Calculated properties

Crystal; Case; Method; Hirshfeld partial charge of the reacting Zr at the TS [e]; Hirshfeld partial charge of the reacting C at the TS [e]; Slab HOMO energy vs. vacuum after reaction (any gas-phase product removed) [eV]; Lowest unoccupied orbital energy of the slab on the vacuum scale after the step, once any gaseous product has left [eV]; Reaction-induced change in the cell's outward surface dipole, with any gaseous byproduct removed, relative to the surface before the step [e Å]
β-Si3N4(0001) terminated with 6.0 NH2 and 6.0 NH groups per nm²; reaction N-H* + Zr(MeCp)2Me(OMe) → N-Zr(MeCp)2(OMe)* + CH4 (first ligand exchange), 1.50 nm² cell; r2SCAN+rVV10; 0.96; -0.25; -4.30; -1.12; -0.05